Simulation summary

## TiSi39C40 (Pm)
r²SCAN results
electronic part of the relative permittivity at the r²SCAN level: 6.86

## gallium zirconium niobium oxide GaZr2NbO8 (I-42m)
r²SCAN results
electronic part of the relative permittivity at the r²SCAN level: 5.40

## Li2WSe4 (I-4)
r²SCAN results
electronic part of the relative permittivity at the r²SCAN level: 5.46

## high-temperature BaSiO3
r²SCAN results
electronic part of the relative permittivity at the r²SCAN level: 2.84

## magnesium zinc oxide Mg3ZnO4 (Pm-3m)
r²SCAN results
electronic part of the relative permittivity at the r²SCAN level: 3.43

## calcium-ferrite-type CaCo2O4
r²SCAN results
electronic part of the relative permittivity at the r²SCAN level: 7.49

## SrSbSe2F (Pca21)
r²SCAN results
electronic part of the relative permittivity at the r²SCAN level: 8.71

## chalcopyrite CdGeP2 (I-42d)
r²SCAN results
electronic part of the relative permittivity at the r²SCAN level: 10.81
measured: electronic permittivity 9.85 (chalcopyrite)